Calculated properties

| Crystal | Space group | Case | Theory | r2SCAN energy change on adsorption of CH4 without dissociation [eV] |
|---|---|---|---|---|
| MgTa2O6 | P42/mnm | (110) surface | r2SCAN | -0.30 |